Computed values

Task: estimate the HSE06 on r²SCAN geometries result for an O atom (bonded to 1 In and 2 Ga; 3.72 Å from the defect) at interstitial H (charge -1; as a hydroxyl; nearest metals Ga at 2.4 Å, Ga at 2.6 Å, Ga at 2.6 Å, In at 2.7 Å and In at 3.4 Å) in amorphous In-Ga oxide (In:Ga = 1:1) (remark: such values missed their lab check; a learned potential made the glass; metals trap two of the electrons, and in HSE06 such forms are almost never as stable as charge +1).
Answer: ¹⁷O quadrupole coupling constant (C_Q) 5.41 MHz

Q: What does B2GP-PLYP-D3(BJ)//ωB97X-D3(BJ) give for free-electron attachment to vapor-phase ZrF4(AsH3) releasing one fluorine atom and leaving ZrF3(AsH3)⁻ as a loosely bound adduct of its fragments (remark: not checked against measurements)?
A: The thermodynamic threshold (T = 0 K) is 5.96 eV.

Task: estimate the PBEsol on HSE06 geometries result for a Be_C center in 4H-SiC (P63mc) (4H polytype, charge -1, spin 1/2, on the quasi-cubic site of C, about Cs symmetry, nucleus: Be with 4 Si at 1.97 to 2.02 Å, part of the defect and with the most spin).
Answer: ⁹Be Fermi contact parameter -4.22 MHz, ⁹Be anisotropic hyperfine parameter b (A∥ = a + 2b) -4.92 MHz, ⁹Be quadrupole coupling constant 1.18 MHz and Voronoi atomic spin population ρ 0.287 electrons

Task: estimate the r²SCAN-D4//ωB97X-D3(BJ) result for the reactant complex of the gas-phase ligand exchange Sc(acac)3 + BH3 → ScH(acac)2 + BH2OC(CH3)(CHC(CH3)(O)) (singlet; acac: acetylacetonate) (remark: not checked against measurements).
Answer: ΔH_298 with respect to the isolated reactants -71.3 kJ mol⁻¹